Computed values

formula & space group & method & remark & excess enthalpy over a mechanical mixture of I4/mmm Fr₂PtH₂ and I4/mmm Cs₂PtH₂ [meV per atom] \\
\hline
FrCsPtH₂ (francium cesium platinum hydride) & Cmcm & HSE06 hybrid DFT & doubtful: it includes the strain energy of another functional's geometry & 0.485 \\